DFT results

rhombohedral In8P7As (space group R3, rhombohedral) (-3.6% uniaxial strain along [0001]) was studied in GFN1-xTB (tight binding), where its strain energy per atom equals 7.662 meV/atom and its longitudinal stress in uniaxial tension (+) or compression (−) equals -2.707 GPa.
Within SevenNet-l3i5 (machine-learned potential), ScBiAl2O6 (space group R3) (+3% biaxial strain in the (0001) plane) is found to have a strain energy per atom of 23.17 meV/atom and a mean biaxial stress (tension positive) of 11.15 GPa.
Within MACE-MPA-0 (machine-learned potential), Ruddlesden-Popper Sr2HfO4 (space group I4/mmm, tetragonal) (+1.6% biaxial strain in the (100) plane) is found to have a strain energy per atom of 6.648 meV/atom and a mean biaxial stress (tension positive) of 4.151 GPa.
orthorhombic Sn2Si3 (space group Imm2, orthorhombic) (-1% biaxial strain in the (100) plane) was studied in MACE-MPA-0 (machine-learned potential), where its strain energy per atom equals 1.831 meV/atom and its mean biaxial stress (tension positive) equals -1.135 GPa.
rhombohedral Sc3In2N5 (space group R-3m, rhombohedral) (-3.6% uniaxial strain along [0001], other dimensions held) was studied in PET-OMat-S+D3(BJ) (machine-learned potential), where its strain energy per atom equals 17.00 meV/atom and its longitudinal stress in uniaxial tension (+) or compression (−) equals -13.22 GPa.
Within MACE-MPA-0+D3(BJ) (machine-learned potential), monoclinic LuScTa2Se8 (space group Cm, monoclinic) (+1.5% biaxial strain in the (010) plane) is found to have a strain energy per atom of 1.823 meV/atom and a mean biaxial stress (tension positive) of 0.766 GPa.
Within DFT (PBEsol), orthorhombic WSn3O8 (space group Pmmm, orthorhombic) (+0.5% biaxial strain in the (100) plane) is found to have a strain energy per atom of 0.302 meV/atom and a mean biaxial stress (tension positive) of 1.131 GPa.
hexagonal TaSiC2 (space group P6_3mc, hexagonal) (+3.6% biaxial strain in the (0001) plane, other dimensions held) was studied in DFT (PBEsol) (remark: doubtful), where its strain energy per atom equals 44.99 meV/atom.
cubic double perovskite Ba2BiSbO6 (-1.2% biaxial strain in the (001) plane) was studied in PET-OMat-S+D3(BJ) (machine-learned potential), where its strain energy per atom equals 4.222 meV/atom and its mean biaxial stress (tension positive) equals -3.603 GPa.
Within MACE-MPA-0 (machine-learned potential), tetragonal RbSn2PCl6 (space group P4/mmm, tetragonal) (+2.4% biaxial strain in the (100) plane) is found to have a strain energy per atom of 6.459 meV/atom and a mean biaxial stress (tension positive) of 1.273 GPa.
Mo2S3Te (space group P3m1) (+0.5% uniaxial strain along [11-20]) was studied in rVV10, where its strain energy per atom equals 0.262 meV/atom and its longitudinal stress in uniaxial tension (+) or compression (−) equals 0.813 GPa.
Within rev-vdW-DF2, rhombohedral K2TaNbO6 (space group R3m, rhombohedral) (-1.5% biaxial strain in the (0001) plane) is found to have a strain energy per atom of 6.322 meV/atom and a mean biaxial stress (tension positive) of -5.024 GPa.
orthorhombic FeCo3 (space group Cmmm, orthorhombic) (+1.2% biaxial strain in the (001) plane) was studied in MACE-MPA-0 (machine-learned potential), where its strain energy per atom equals 2.944 meV/atom and its mean biaxial stress (tension positive) equals 3.434 GPa.
tetragonal Ag2HgI4 (+1.2% biaxial strain in the (001) plane) was studied in PET-OMat-S (machine-learned potential), where its strain energy per atom equals 0.529 meV/atom and its mean biaxial stress (tension positive) equals 0.167 GPa.
AlCu (space group P-6m2) (+1.6% biaxial strain in the (0001) plane) was studied in EAM (force field) (remark: doubtful: it relaxed to a cell whose proportions differ from the given one's by over 8%), where its strain energy per atom equals 3.435 meV/atom and its mean biaxial stress (tension positive) equals 2.388 GPa.
orthorhombic SnSiO4 (space group F222, orthorhombic) (-2% biaxial strain in the (001) plane) was studied in DFT (PBE), where its strain energy per atom equals 3.105 meV/atom and its mean biaxial stress (tension positive) equals -1.300 GPa.
trigonal In4Se3S (space group P3m1, trigonal) (-1% biaxial strain in the (0001) plane) was studied in PBE+D3(BJ), where its strain energy per atom equals 1.451 meV/atom and its mean biaxial stress (tension positive) equals -0.810 GPa.
Within PET-OMat-S (machine-learned potential), cubic BaSrTi2O6 (space group Fm-3m, cubic) (-4.5% uniaxial strain along [111]) is found to have a strain energy per atom of 23.94 meV/atom and a longitudinal stress in uniaxial tension (+) or compression (−) of -13.63 GPa.
A sheet of SnGeS4 (+1% uniaxial strain in its plane, at right angles to a shortest lattice vector) was studied in PET-MAD-S 1.6+D3(BJ) (machine-learned potential), where its strain energy per atom equals 0.815 meV/atom and its uniaxial stress (tension positive) equals 0.716 N/m.
Within rigid-ion Morse (force field), K2NiF4-type Ba2ZrO4 (+3% uniaxial strain along [110]) is found to have a strain energy per atom of 7.737 meV/atom and a longitudinal stress in uniaxial tension (+) or compression (−) of 4.811 GPa.
orthorhombic TaMoCo2 (space group Cmmm, orthorhombic) (+2.4% shear strain between [001] and [100]) was studied in DFT (PBE), where its strain energy per atom equals 0.608 meV/atom and its τ equals 0.571 GPa.
cubic LaAlO3 (space group Pm-3m) (-0.8% uniaxial strain along [111]) was studied in PW91, where its strain energy per atom equals 0.782 meV/atom and its longitudinal stress in uniaxial tension (+) or compression (−) equals -2.934 GPa.
Within DFT (PBEsol), SiO2 (space group I41/amd) (-1.6% uniaxial strain along [100]) is found to have a strain energy per atom of 3.137 meV/atom and a longitudinal stress in uniaxial tension (+) or compression (−) of -7.245 GPa.
Within PBE+D3(BJ), rhombohedral Sb2S3 (space group R-3m, rhombohedral) (+1.5% biaxial strain in the (0001) plane) is found to have a strain energy per atom of 3.459 meV/atom and a mean biaxial stress (tension positive) of 1.564 GPa.
orthorhombic BiPd (space group Cmc2_1, orthorhombic) (-1.6% biaxial strain in the (100) plane) was studied in SevenNet-l3i5 (machine-learned potential), where its strain energy per atom equals 1.799 meV/atom and its mean biaxial stress (tension positive) equals -0.802 GPa.
tetragonal Li2BaTa2O7 (space group I4/mmm, tetragonal) (+1.5% uniaxial strain along [110], other dimensions held) was studied in r2SCAN meta-GGA, where its strain energy per atom equals 2.507 meV/atom and its longitudinal stress in uniaxial tension (+) or compression (−) equals 4.875 GPa.
Within rev-vdW-DF2, Sc2Ge2Te5 (space group P-3m1) (+1.5% biaxial strain in the (0001) plane) is found to have a strain energy per atom of 3.160 meV/atom and a mean biaxial stress (tension positive) of 1.175 GPa.
orthorhombic GeMoO5 (space group Pmn2_1, orthorhombic) (+3% uniaxial strain along [010]) was studied in PET-OMat-S (machine-learned potential), where its strain energy per atom equals 10.68 meV/atom and its longitudinal stress in uniaxial tension (+) or compression (−) equals 8.467 GPa.
4H-SiC (+3% biaxial strain in the (0001) plane) was studied in PET-OMAD-S+D3(BJ) (machine-learned potential), where its strain energy per atom equals 31.76 meV/atom and its mean biaxial stress (tension positive) equals 15.74 GPa.
Within MACE-MPA-0+D3(BJ) (machine-learned potential), monoclinic Ta2O5 (space group Cm, monoclinic) (+3% uniaxial strain along [001]) is found to have a strain energy per atom of 10.06 meV/atom and a longitudinal stress in uniaxial tension (+) or compression (−) of 8.311 GPa.
NiAg (space group R-3m) (+0.5% uniaxial strain along [0001]) was studied in EAM (force field), where its strain energy per atom equals 0.160 meV/atom and its longitudinal stress in uniaxial tension (+) or compression (−) equals 0.715 GPa.
Within DFT (PBEsol), trigonal ScIn3Al2N6 (space group P3m1, trigonal) (+3% uniaxial strain along [0001]) is found to have a strain energy per atom of 7.934 meV/atom and a longitudinal stress in uniaxial tension (+) or compression (−) of 6.533 GPa.